Crystal & Symmetry & Functional & Result \\
\hline
Mg$_{3}$RhCu$_{2}$ & P$\bar{3}$m1 & DFT (r2SCAN) & Rh 4d projected DOS at the Fermi level (states/eV per Rh atom) 0.55; Cu 3d projected DOS at the Fermi level (states/eV per Cu atom) 0.072 \\
Ti$_{2}$NbRu$_{3}$ & P4/mmm & DFT (r2SCAN) & Ti 3d projected DOS at the Fermi level (states/eV per Ti atom) 0.32; Nb 4d projected DOS at the Fermi level (states/eV per Nb atom) 1.05; Ru 4d projected DOS at the Fermi level (states/eV per Ru atom) 0.29 \\
CaIrGaAl & C2/m & DFT (r2SCAN) & Ca 3d projected DOS at the Fermi level (states/eV per Ca atom) 0.32; Ir 5d projected DOS at the Fermi level (states/eV per Ir atom) 0.42; Ga 4s projected DOS at the Fermi level (states/eV per Ga atom) 0.048; Ga 4p projected DOS at the Fermi level (states/eV per Ga atom) 0.44; Al 3p projected DOS at the Fermi level (states/eV per Al atom) 0.43 \\
LaNiAl$_{2}$ & Cmcm & DFT (r2SCAN) & La 5d projected DOS at the Fermi level (states/eV per La atom) 0.79; La 4f projected DOS at the Fermi level (states/eV per La atom) 0.067; Ni 3d projected DOS at the Fermi level (states/eV per Ni atom) 0.30; Al 3p projected DOS at the Fermi level (states/eV per Al atom) 0.34 \\
Ba4IrGa & C2/c & DFT (r2SCAN) & Ba 5d projected DOS at the Fermi level (states/eV per Ba atom) 0.31; Ir 5d projected DOS at the Fermi level (states/eV per Ir atom) 0.13; Ga 4s projected DOS at the Fermi level (states/eV per Ga atom) 0.009; Ga 4p projected DOS at the Fermi level (states/eV per Ga atom) 0.56 \\
Rh$_{2}$AgB & R$\bar{3}$m & DFT (r2SCAN) & Rh 4d projected DOS at the Fermi level (states/eV per Rh atom) 0.77; Ag 4d projected DOS at the Fermi level (states/eV per Ag atom) 0.061; B 2p projected DOS at the Fermi level (states/eV per B atom) 0.095 \\
TiMnGa$_{2}$ & P4/mmm & DFT (r2SCAN) & Ti 3d projected DOS at the Fermi level (states/eV per Ti atom) 1.10; Mn 3d projected DOS at the Fermi level (states/eV per Mn atom) 0.80; Ga 4s projected DOS at the Fermi level (states/eV per Ga atom) 0.017; Ga 4p projected DOS at the Fermi level (states/eV per Ga atom) 0.17 \\
Ba$_{2}$ZnInN & P2$_{1}$/m & r²SCAN+rVV10 & Ba 5d projected DOS at the Fermi level (states/eV per Ba atom) 0.32; Zn 3d projected DOS at the Fermi level (states/eV per Zn atom) 0.016; In 5s projected DOS at the Fermi level (states/eV per In atom) 0.031; In 5p projected DOS at the Fermi level (states/eV per In atom) 1.25; N 2p projected DOS at the Fermi level (states/eV per N atom) 0.18 \\